Calculated properties

Task: estimate the vdW-DF-cx result for CoNi2Si6 (Immm).
Answer: DOS near E_F (about ±0.2 eV) 0.147 states/eV per atom

Q: What does DFT-PBEsol give for Nb (Im-3m) (at 15 GPa)?
A: The DOS near E_F (about ±0.2 eV) is 1.378 states/eV per atom, the ⟨v_F⟩ is 6.073 10⁵ m/s and the melting point is 3263 K.
When Nb (bcc, Im-3m) at ambient pressure is measured, the melting point is 2744 K.

Q: What does DFT-PBEsol give for TiNbNi2Si4 (P2/m)?
A: The DOS near E_F (about ±0.2 eV) is 0.548 states/eV per atom.

Q: What does DFT-PBEsol give for TiIrO3 (R-3)?
A: The DOS near E_F (about ±0.2 eV) is 0.603 states/eV per atom.

Task: estimate the DFT (LDA) result for Ta2W3N5 (Cm) (+3% biaxial strain in the (010) plane).
Answer: DOS near E_F (about ±0.2 eV) 0.446 states/eV per atom

Q: What does LDA (VWN) give for BaSiN2 (P-6m2)?
A: The DOS near E_F (about ±0.2 eV) is 0.427 states/eV per atom and the ⟨v_F⟩ is 5.711 10⁵ m/s.

Q: What does DFT-r2SCAN give for TaMnGe4 (C2/m) (uniaxially strained by +2.4% along [010])?
A: The DOS near E_F (about ±0.2 eV) is 0.376 states/eV per atom, the spin polarisation near the Fermi level is 7.20 % and the largest local spin magnetic moment μ_spin is 2.818 μ_B.

Task: estimate the PBE+rVV10L result for WPBr (P-6m2).
Answer: DOS near E_F (about ±0.2 eV) 0.824 states/eV per atom

Task: estimate the DFT-r2SCAN result for SrCaNb2O6 (Fm-3m).
Answer: DOS near E_F (about ±0.2 eV) 0.242 states/eV per atom

Q: What does WC give for TiCrAlC (P-3m1) (+2% biaxial strain parallel to (0001), zero out-of-plane strain)?
A: The DOS near E_F (about ±0.2 eV) is 0.472 states/eV per atom, the total energy per atom referenced to zero strain is 12.11 meV per atom and the mean in-plane stress (negative in compression) is 7.515 GPa.

Q: What does DFT (LDA) give for CSi7 (R3m)?
A: The DOS near E_F (about ±0.2 eV) is 0.083 states/eV per atom.

Q: What does DFT-PBE give for TiMoN2 (P63/mmc) (-1% biaxial strain in the (0001) plane)?
A: The DOS near E_F (about ±0.2 eV) is 0.582 states/eV per atom.